1. TaV2MoO6 (tantalum vanadium molybdenum oxide) in P1: r2SCAN+D3(BJ)-ATM (remark: doubtful) max. atomic spin moment ms 2.111 μ_B
2. intermetallic PtNi2Cu3 in R-3m, (0001) facet, 6.3 Å slab: r2SCAN+rVV10 work function Φ 5.06 eV
3. intermetallic Ca2Pt3InAl4 in P-4m2, Hg atom occupying an In lattice site (Hg_In), on 1 of 4 sublattice sites: HSE06 density of states within about 0.4 eV of the Fermi energy 0.394 states/eV per atom
4. Nb2CSi in P63/mmc, vanadium atom occupying a Nb lattice site, on 1 of 16 sublattice sites: PBEsol substitutional energy 0.30 eV
5. ZrCu6Ga6 in C2/m, neutral Ga vacancy (site 1 of 3), 26-atom cell: r2SCAN avg. 1NN radial relaxation around the defect (+ outward, − inward) -0.046 Å, largest displacement of a host atom 0.165 Å
6. Ba2MgF6 in P-3m1, O substituting for F, 1 in 18: r2SCAN net spin magnetization integrated over the cell 1 μ_B, max. atomic spin moment ms 0.851 μ_B
7. Sc2Ag2SnS6 (scandium silver tin sulfide) in C2/m: HSEsol theoretical lowest direct bandgap 1.697 eV, harmonic average of the effective mass of holes over crystal directions 0.663 m0
8. Ge9C in R3m, Ga substituting for Ge (site 8 of 9), 1 in 36: r2SCAN lattice parameter a 3.874 Å, lattice parameter c 47.74 Å, mean dopant–nearest-neighbour distance 1.989 Å, relative variation of the volume per atom -0.110 %
9. Cs3MnI5 in I4/mcm, neutral Cs vacancy (11-fold site), 36-atom cell, from the pure elements: r2SCAN E_form 4.45 eV
10. HfWO4 (hafnium tungsten oxide) in I41md, (100) facet, 10.2 Å slab: HSE06 (remark: doubtful: it includes the strain energy of another functional's geometry) surface energy σ 1.06 J m-2
11. CsMgTlF4 in I4mm: GAM electron band mass 0.64 m0
12. intermetallic Co2Ag3Al3 in Cm, (010) facet, 7.2 Å slab: r2SCAN density of states within about 0.2 eV of the Fermi energy 0.383 states/eV per atom, electron spin polarization in an energy window around EF -19.81 %, max. atomic spin moment ms 2.027 μ_B
13. intermetallic VCrIr6 in P-6m2: vdW-DF-C09 density of states within about 0.4 eV of the Fermi energy 0.643 states/eV per atom
14. BaRh6Si4 in P-6m2, Ge substituting for Si (9-fold site), 1 in 12: PET-OMAD-S (machine-learned potential) substitutional energy 0.96 eV
15. intermetallic Ir8Ni3 in C2/m, (100) facet, 8.1 Å slab: r2SCAN work function Φ 5.24 eV
16. K2PbSnGeSe4 in Cm: PBEsol (remark: doubtful) harmonic average of the effective mass of holes over crystal directions 0.282 m0